DFT results

Within TASK, H_i near the m-ZrO2(001)/a-SiO2 interface (depth of 0.1 Å in amorphous SiO2 from interface 1, 1 O neighbor(s) in charge state +1, 1 Si and 1 Zr neighbor(s) in charge state -1) (remark: one site in one model; a metastable level in HSE06; the H stays a proton, with its electrons on the stack's own atoms; a charge may be bound only by the small cell; the same calculation in HSE06 missed its lab check) is found to have a transition level above valence band of monoclinic ZrO2 (+1/0) of 4.88 eV and a transition level above valence band of monoclinic ZrO2 (0/-1) of 3.00 eV.